DFT results

With GGA-PBEsol, we obtain for a substitutional cesium impurity at the barium site (Cs_Ba) in hexagonal BaPtBi in P-6m2, hexagonal (1 out of 8) a substitutional energy of 2.01 eV.